{"compound": "TiNbSi", "space_group": "Pnma", "method": "r²SCAN", "elastic stiffness constant C44 [GPa]": 98.6, "elastic stiffness constant C55 [GPa]": 63.6, "elastic stiffness constant C66 [GPa]": 110}
{"compound": "Ca2B5O9Br", "space_group": "Pnn2", "method": "r²SCAN", "elastic stiffness constant C11 [GPa]": 138, "elastic stiffness constant C12 [GPa]": 14.0, "elastic stiffness constant C13 [GPa]": 44.9, "elastic stiffness constant C22 [GPa]": 129, "elastic stiffness constant C23 [GPa]": 54.3, "elastic stiffness constant C33 [GPa]": 208}
{"compound": "Ba11Nb6S28", "space_group": "P1, No. 1", "method": "r²SCAN+rVV10", "elastic stiffness constant C44 [GPa]": 14.2, "elastic stiffness constant C55 [GPa]": 12.9, "elastic stiffness constant C66 [GPa]": 19.1, "elastic stiffness constant C14 [GPa]": 2.2, "elastic stiffness constant C15 [GPa]": -2.6, "elastic stiffness constant C16 [GPa]": 2.0}
{"compound": "Ca10(O2)(PO4)6", "space_group": "P-3, No. 147", "method": "r²SCAN", "elastic stiffness constant C11 [GPa]": 153, "elastic stiffness constant C12 [GPa]": 49.5, "elastic stiffness constant C13 [GPa]": 69.3, "elastic stiffness constant C33 [GPa]": 189, "elastic stiffness constant C44 [GPa]": 47.2, "elastic stiffness constant C14 [GPa]": -0.3}